Simulation summary

formula & symmetry & theory & shear modulus [GPa] & Young's modulus of elasticity [GPa] \\
\hline
GaI$_{2}$SiY$_{2}$ & P3m1 & r2SCAN & 13 & 34 \\
PaAu2Sn & P63/mmc & r2SCAN & 30 & 83 \\
CdGeIn$_{2}$N$_{4}$ & I-4 & r2SCAN & 63 & 166 \\
Au$_{3}$GdO$_{6}$ & R-3 & r2SCAN & 52 & 141 \\
GdBiCr2O6 & Pmc21 & r2SCAN & 94 & 243 \\
MgGaSiAs3 & P2221 & r²SCAN+rVV10 & 37 & 93 \\
P$_{7}$Rb$_{2}$Tl & P1 & r²SCAN+rVV10 & 5 & 14 \\
Mo$_{2}$Si$_{5}$ & I4/mmm & PBEsol & 47 & 132 \\